Calculated properties

At the PBEsol level, SrTiO$_3$ (perovskite) ((111) film at -1% biaxial strain, space group P1, pseudocubic axes a ≤ b ≤ c, single domain at 0 K and fixed strain) (remark: the same calculation in r2SCAN+rVV10 missed its lab check; functionals disagree on whether it's polar; the soft mode is very sensitive to the pseudopotentials; seems to include a switch that may be irreversible; the cell is polar, so this may be a frozen ferroelectric's response; its symmetry isn't settled; r2SCAN+rVV10 missed a lab check of how strain shifts anatase's soft mode; omits the quantum motion that keeps real SrTiO3 non-polar) shows an induced out-of-plane polarisation at a field of 1 MV/cm, in the softer sense of 32.28 μC/cm² and a volumetric energy storage density (ESD) at 1 MV/cm across the film thickness in the softer bias polarity of 6.05 J/cm³.